crystal; space group; system; functional; remark; MLIP energy of adjacent coadsorbed H2 fragments (MLIP-relaxed structures) [eV]
Ni7GaAs2; I4/mmm; (001) surface; PET-MAD, on structures that it relaxed and DFT didn't; on the Ni side of (001), nearest to Ni; -2.05